Computed values

When zincblende zinc sulfide (under +3% shear between [110] and [001]) is calculated with Stillinger-Weber (force field), the strain-induced change in total energy is 1.354 meV per atom and the τ is 0.748 GPa.

When SiSn (P-6m2) (ε$_{biax}$ = +0.8% in the (0001) plane) is calculated with LDA, the strain-induced change in total energy is 1.414 meV per atom and the mean in-plane stress (negative in compression) is 1.210 GPa.

We ran PBEsol on Zn$_{7}$CdSe$_{2}$Te$_{6}$ (Pmm2) (ε$_{biax}$ = -1.6% in the (010) plane) and found that its strain-induced change in total energy is 4.172 meV per atom and its mean in-plane stress (negative in compression) is -1.548 GPa.

When Mg$_{2}$CaP$_{2}$ (P-3m1) (under uniaxial strain of -3.6% in the [0001] direction) is calculated with PBEsol+D3(BJ), the strain-induced change in total energy is 7.868 meV per atom and the axial stress under uniaxial loading (tensile positive) is -3.286 GPa.

When Mo$_{3}$WSe$_{4}$Te$_{4}$ (P3m1) (under +2.25% shear between [1-100] and [11-20]) is calculated with r²SCAN+D3(BJ), the strain-induced change in total energy is 2.249 meV per atom and the τ is 1.399 GPa.

When In$_{3}$AlP$_{3}$Sb (Pm) (+2.4% [100] uniaxial strain, lateral dimensions fixed) is calculated with r2SCAN, the strain-induced change in total energy is 4.398 meV per atom and the axial stress under uniaxial loading (tensile positive) is 2.204 GPa.

When SnSi$_{2}$ (I-4m2) (ε$_{biax}$ = +2% in the (001) plane) is calculated with GFN1-xTB (tight binding), the strain-induced change in total energy is 5.593 meV per atom and the mean in-plane stress (negative in compression) is 1.749 GPa.

We ran r²SCAN+SOC on SnPb$_{3}$MgS$_{5}$ (R3m) (-3.6% [0001] uniaxial strain, lateral dimensions fixed) and found that its strain-induced change in total energy is 9.852 meV per atom and its axial stress under uniaxial loading (tensile positive) is -3.641 GPa.